First-principles data

crystal, case, functional, remark, result
(V_N + 2F) defect near the interface of SiO2 on the polar surfaces of GaN, "SiO2/GaN interface 1, gallium-polar (0001) orientation of the GaN, 1.3 Å into the GaN", TASK, one site in one model; shallow levels aren't counted, "stable charge state q at EF = EV (GaN) 1 e; q(EF = E_CBM), GaN -1 e"
H_i at the Si3N4/GaN interface for both polarities of GaN, "GaN side of interface 1 ((0001) Ga face, adjoining Si3N4), distance 3.7 Å, bonded neighbors 1 N for charge +1 and 2 Ga for charge -1", r²SCAN, one site in one model; shallow levels aren't counted; its depth differs with its charge, "stable charge state q at EF = EV (GaN) 1 e; q(EF = E_CBM), GaN -1 e"
substitutional N on the O site near the interface of Al2O3 on GaN(0001), "amorphous Al2O3 on GaN(0001) (Ga face), interface no. 1, 4.7 Å from the interface into the Al2O3, site with 3 Al nearest neighbours", HISS, one site in one model; shallow levels aren't counted, "stable charge state q at EF = EV (GaN) 1 e; q(EF = E_CBM), GaN -1 e"
an N vacancy near the interface of Al2SiO5 on GaN(0001), "1.5 Å into the GaN from interface 1, the Ga face, (0001), of GaN against Al2SiO5, at a site bonded to 4 Ga", TASK, one site in one model; shallow levels aren't counted; the defect moves or rebonds away from this site; includes a wider rearrangement of the stack, "stable charge state q at EF = EV (GaN) 3 e; q(EF = E_CBM), GaN -1 e"
"dangling bond on an N atom bonded to three Ga, near the HfO2–GaN(0001) interface", "HfO2/GaN interface 2, nitrogen-polar (000-1) orientation of the GaN, 1.3 Å into the GaN", TASK, one site in one model; shallow levels aren't counted, stable charge state q at EF = EV (GaN) 0.00 e
Si on Ga's site with added H near the interface of pseudomorphic Al0.25Ga0.75N on GaN(0001), "Al0.25Ga0.75N/GaN interface 1, gallium-polar (0001) orientation of the GaN, 3.6 Å into the GaN", HSE, one site in one model; shallow levels aren't counted; the passivant doesn't stay bonded at the defect, "stable charge state q at EF = EV (GaN) 2 e; q(EF = E_CBM), GaN 0.00 e"